Task: estimate the PBEsol with spin-orbit coupling result for a monolayer of In$_{2}$S$_{2}$Se adopting the α-In$_{2}$Se$_{3}$ structure, layer sequence Se–In–S–In–S from top to bottom (the polar form is the one with its fourfold metal below, in the reversed form with its fourfold metal above, on the polar form's lattice) (remark: not checked against measurements).
Answer: valence band edge relative to the vacuum level above the top surface (at 0.38 of the distance from Γ to M) -5.441 eV and zone-center conduction-band minimum (CBM) measured from the upper-surface vacuum level -4.014 eV